Calculated properties

HSE06 hybrid DFT run on B-Nb₂O₅, substitutional Pt on the Nb site (remark: spin-orbit coupling matters here, and is left out; less sure for a partly filled d or f shell; the host's gap is unsure) finished: (0/−) level relative to the valence band maximum = 1.49 eV, (0/−) level's depth below the conduction band minimum = 2.59 eV